r2SCAN + T-matrix and Boltzmann transport run on 3C-SiC (No. 216), Ga_C defect, charge -1, no free-carrier scattering (remark: this method missed its lab check on dopants that give free carriers; the defect's scattering is probably a little low; may not be converged in the phonon mesh) finished: κ_lat(300 K) at a defect concentration of 1×10¹⁷ cm⁻³ = 502 W/m-K, phonon thermal conductivity at 300 K and a defect density of 1 × 10¹⁸ cm⁻³ = 478 W/m-K, lattice thermal conductivity (LTC) with 1 × 10^19 defects/cm^3 at T = 300 K = 382 W/m-K, lattice thermal conductivity at 300 K for a defect concentration of 1 × 10²⁰ cm⁻³ = 212 W/m-K
HSE06 (partly with r2SCAN force constants) + T-matrix and Boltzmann transport run on zinc-blende GaAs (F-43m), interstitial O, charge -2, no free-carrier scattering, 1e20 defects/cm³ (remark: the same calculation in r2SCAN missed its lab check on dopants that give free carriers; the defect's scattering is probably a little low) finished: lattice thermal conductivity at 300 K with defect scattering from force-constant changes only (defect mass neglected) = 24.6 W/m-K